V_O defect in the Ti3AlC(001)–a-HfO2–Ti3AlC(001) sandwich, 3.8 Å from the electrode's outer plane at interface 1, in the amorphous HfO2, at a site bonded to 4 Hf, 7.2×10¹³ per cm²
functional: DFT (r2SCAN)
remark: one site in one model; the oxide holds a little charge at the Fermi level; only its sign was checked against measurements
electron barrier shift (positive for an increase in effective work function): 0.02 eV

T-phase (P42/nmc) HfO2 (001) film with 6 layers of metal ions and vacuum on both sides, indexed on a 3.6 × 3.6 × 5.2 Å cell, with 2 × (O replaced by 2 F) on each face per 25 Å² cell
functional: HSE06 on r²SCAN+rVV10 geometries
remark: not checked against measurements; it may have no barrier to the lower form; only metastable; the k-mesh can miss a band edge
mean ionization potential (IP) of the top and bottom surfaces: 9.07 eV
electron affinity averaged over both surfaces: 3.37 eV
calculated band gap Eg (counting any surface states): 5.70 eV

amorphous SiO2 with 4.1 OH per nm², reaction OH* + PhPO3H2 → C6H6O3P* + H2O (PhPO3H2 = phenylphosphonic acid), 1.45 nm² cell
functional: HSE06-D3(BJ)//r²SCAN+rVV10
remark: not checked against measurements; one patch of a glass that a learned potential made; the slab has a lower form
energy of the adsorbed products relative to the separated reactants: -1.41 eV
reaction energy including product desorption, relative to the separated reactants: -0.76 eV
net reaction energy with reactants and products at infinite separation and the surface annealed: -1.06 eV
desorption energy E_des of the gas-phase product: 0.65 eV

bare rutile SnO2(110), recoil ejection of O from the surface, kick along the outward normal to the O atom, which has 2 O-Sn bonds to the surface and is outermost, 1.29 nm² cell at 0 K
functional: r²SCAN molecular dynamics
remark: not checked against measurements; not converged with the k-mesh
threshold recoil energy: 5.91 eV
threshold recoil energy divided by the unrelaxed removal energy: 1.07

ruthenium silicide RuSi (Pm-3m, no. 221), one O atom captured by the Ru monovacancy, O next to 2 Si and 1 Ru, including the vacancy's formation, O taken from H2O with release of H2, removed Ru referred to the pure element
functional: r²SCAN+rVV10 on rescaled r²SCAN geometries
remark: not checked against measurements
solution energy without ZPE correction: 3.63 eV
solution energy E_sol with r²SCAN ZPE: 3.42 eV

tungsten silicide WSi2 (I4/mmm, no. 139), C11b structure, in tension along [100], other stresses relaxed
functional: DFT (r2SCAN)
strain perpendicular to both the pulling direction and [010] at 1% axial extension: -0.1 %
strain perpendicular to both the pulling direction and [010] at 2.5% axial extension: -0.3 %
strain perpendicular to both the pulling direction and [010] at 5% axial extension: -0.6 %
strain perpendicular to both the pulling direction and [010] at 7.5% axial extension: -0.9 %
strain perpendicular to both the pulling direction and [010] at 10% axial extension: -1.1 %
strain perpendicular to both the pulling direction and [010] at 12.5% axial extension: -1.3 %

fcc Cu Σ17(410)[001] STGB with a solute Bi atom, substituting for Cu 1.1 Å from the boundary plane, one solute atom per 0.79 nm²
functional: DFT (r2SCAN)
remark: this method missed its lab check
E_seg vs. substitutional solute in bulk Cu (E_seg < 0: segregation favored): -0.87 eV

otherwise clean Si(001)-2×1 with one C atom at the nearest like top-layer site not bonded to the site, reaction SiH2* → SiH* + H* (decomposition of an adsorbed fragment; the group's H moves to a surface Si atom that is two bonds from its site) bridging the two atoms of one dimer (Si and Si), 2.36 nm² cell
functional: r²SCAN+rVV10
remark: this method missed its lab check on barriers; the path was followed in a higher electronic state
ΔE‡: 1.13 eV
activation energy for the back reaction: 1.08 eV